We ran PBEsol on HSE06 geometries on the vacancy–H complex (V_P–H_i) in indium monophosphide (InP) (charge +1, spin 1/2, about Cs symmetry, nucleus: P with 4 In at 2.56 Å, 6.54 Å from the atom with the most spin) (remark: this charge is never the stable one; the isotropic part lacks core polarization; in a test radical the isotropic part was over 25% off the all-electron value) and found that its isotropic ³¹P hyperfine coupling constant is 34.8 MHz and its ³¹P dipolar HFC A_dip (A∥ = A_iso + 2A_dip) is 4.59 MHz.